formula  symmetry  system  functional  result
thortveitite-type Cd₂V₂O₇  -  -  DFT (r2SCAN)  E_form -2.17 eV atom⁻¹
CaMg3O12  C2  -  MACE-MPA-0+D3(BJ) (machine-learned potential)  atomic volume 10.4 Å3/atom
SrMg₅  P4/mmm  neutral strontium vacancy, 54-atom cell  HSE03  density of states N(E) averaged over approximately EF ± 0.4 eV 0.456 states/eV per atom
PtSeTe  P-3m1  neutral selenium vacancy, 24-atom cell  r2SCAN+D3(BJ)  density of states N(E) averaged over approximately EF ± 0.4 eV 0.337 states/eV per atom